First-principles data

formula & case & method & remark & ΔE$_{des}$ of the gaseous product [eV] \\
\hline
amorphous SiO2 with 4.1 OH per nm² & etch step (*O)2SiF(OH) + HF(g) + H2O(g) → (*O)SiF2(OH) + *OH + H2O(g) (HF breaking the Si-O back bond, with H2O as the proton's relay), at a site where one Si atom starts bonded to F at 1.59, O at 1.59, O at 1.61, O at 1.63 Å, 1.45 nm² cell & ωB97M-V//r2SCAN+rVV10 with a CCSD(T) cluster correction & not checked against measurements; a better way to the gas may need less; one patch of a glass that a learned potential made; one site of one small amorphous model; the reference surface relaxed to a lower form; the surface is metastable, as it has a lower form & 0.64 \\